DFT results

## Al₂CS [I4̄2d, No. 122]
hybrid DFT (HSE06) results
theoretical min. direct gap: 2.52 eV

## osmium disilicide (OsSi₂) [Cmce, No. 64]
hybrid DFT (HSE06) results
theoretical min. direct gap: 1.60 eV
theoretical SOC-corrected band gap: 1.45 eV
experimental value: band gap 1.4 eV (orthorhombic)

## BaSbTe₃ [P2₁2₁2₁, No. 19]
hybrid DFT (HSE06) results
theoretical min. direct gap: 0.84 eV

## RhMo₇P₁₆O₅₆ [P1̄, No. 2]
r2SCAN+U results
theoretical min. direct gap: 0.68 eV

## HgAg₂GeTe₂Se₂ [C2, No. 5]
hybrid DFT (HSE06) results
theoretical min. direct gap: 0.56 eV
theoretical SOC-corrected band gap: 0.41 eV

## Ruddlesden–Popper Sn₂Ba₃O₇
hybrid DFT (HSE06) results
theoretical min. direct gap: 3.97 eV
theoretical SOC-corrected band gap: 3.64 eV

## MgK₂Cl₄ [I4/mmm, No. 139]
hybrid DFT (HSE06) results
theoretical min. direct gap: 6.63 eV

## MgCu₂GeTe₄ [I4̄2m, No. 121]
hybrid DFT (HSE06) results
theoretical min. direct gap: 0.95 eV

## orthorhombic Ca2Si [Pnma]
hybrid DFT (HSE06) results
theoretical min. direct gap: 0.68 eV
experimental value: band gap 0.9 eV (298 K)

## B8 baria
hybrid DFT (HSE06) results
theoretical min. direct gap: 3.84 eV
experimental value: BaO (NaCl type, Fm-3m): smallest direct gap 3.98 eV (single crystal, 2 K, direct gap at X point)

## B1 zinc monoxide
DFT (r2SCAN) results
theoretical min. direct gap: 3.01 eV
experimental value: ZnO (P63mc): band gap 3.35 eV (300 K)

## ScAgBaTe₃ [Cmcm, No. 63]
r2SCANh results
theoretical min. direct gap: 1.43 eV
theoretical SOC-corrected band gap: 0.95 eV
crystallographic density D_x: 6.03 g/cm3
decomposition energy ΔE_d (compound minus competing phases): 25 meV atom⁻¹

## HfTeO5 [C2/c]
hybrid DFT (HSE06) results
theoretical min. direct gap: 4.07 eV
theoretical SOC-corrected band gap: 3.90 eV

## beta-distrontium silicate
hybrid DFT (HSE06) results
theoretical min. direct gap: 6.35 eV
theoretical SOC-corrected band gap: 6.31 eV
crystallographic density D_x: 4.51 g/cm3
decomposition energy ΔE_d (compound minus competing phases): -51 meV atom⁻¹
experimental value: Sr2SiO4 (orthorhombic, Pnma): density 4.5 g/cm³ (298 K)

## ZnBa₂Se₃ [Pnma, No. 62]
hybrid DFT (HSE06) results
theoretical min. direct gap: 2.66 eV

## Ca₄N₂S [Pnma, No. 62]
hybrid DFT (HSE06) results
theoretical min. direct gap: 3.01 eV

## AlSmSrO₄ [I4mm, No. 107]
hybrid DFT (HSE06) results
remark: 4f levels left out
theoretical min. direct gap: 5.21 eV
theoretical SOC-corrected band gap: 4.93 eV

## Cd3Zn2TeSe4 [Imm2]
hybrid DFT (HSE06) results
theoretical min. direct gap: 1.28 eV

## sulvanite-type copper vanadium selenide
hybrid DFT (HSE06) results
theoretical min. direct gap: 2.07 eV
crystallographic density D_x: 5.09 g/cm3
decomposition energy ΔE_d (compound minus competing phases): -74 meV atom⁻¹

## Zr₇PdSrO₁₆ [P1, No. 1]
r2SCAN0 results
theoretical min. direct gap: 4.42 eV
crystallographic density D_x: 5.82 g/cm3
decomposition energy ΔE_d (compound minus competing phases): 90 meV atom⁻¹

## Zn₂CdMg₂Te₅ [I4̄m2, No. 119]
hybrid DFT (HSE06) results
theoretical min. direct gap: 2.33 eV

## K₂In₂B₂P₄O₁₈H₂ [P1̄, No. 2]
hybrid DFT (HSE06) results
theoretical min. direct gap: 6.34 eV

## VS₃ [P2₁/m, No. 11]
hybrid DFT (HSE06) results
theoretical min. direct gap: 1.84 eV

## AlK₃Te₃ [P2₁/c, No. 14]
hybrid DFT (HSE06) results
theoretical min. direct gap: 3.13 eV
theoretical SOC-corrected band gap: 2.90 eV